Calculations on Al diffusion along the coincidence interface of Cu(111) with Al-terminated wurtzite AlN(0001) (13:9 coincidence cell, rotation angle 13.9°, AlN strained by -2.2% and -2.2%) with r²SCAN (remark: this method missed its lab check; an idealized interface) yield a relative stability of substitutional Al (energy above the lowest-energy Al state there) of 0.00 eV and an energy of substitutional Al paired with an Cu-site vacancy, relative to the lowest-energy Al state there of 1.08 eV.